Simulation summary

ordered Mg0.8Zn0.2O (I4/m, tetragonal); HSE06@PBE; theoretical width of the largest electronic gap close to EF 5.238 eV; theoretical HOMO-LUMO energy gap ΔEHL 5.238 eV
vacancy-ordered double perovskite Rb2TiCl6 (Fm-3m), Sb substituting for Ti, 1 in 4; WC; total magnetic moment per cell 1 μB; maximum atom-resolved spin moment 0.181 μB